We ran ωB97M-V//ωB97X-D3(BJ) on the product complex of the gas-phase ligand exchange Ru(acac)2(CO)2 + Al(CH3)2Cl → Ru(acac)Cl(CO)2 + Al(acac)(CH3)2 (singlet; acac: acetylacetonate) (remark: not checked against measurements) and found that its enthalpy relative to the separated reactants at 298 K is -116.3 kJ mol⁻¹.
When Au in an interstitial position (Au_i) in cubic zinc sulfide (Δμi = 0 for all elements, relative to the elemental phases) is calculated with rev-vdW-DF2 with HSE06 band edges (remark: a lower state may be missing; not checked against measurements), the formation energy with the Fermi level at midgap is 2.71 eV and the most stable charge state with the Fermi level at midgap is 1 e.